DFT results

We ran r²SCAN on Ba3MgNp2O9 (P-3m1) and found that its electron effective mass is 5.20 mₑ.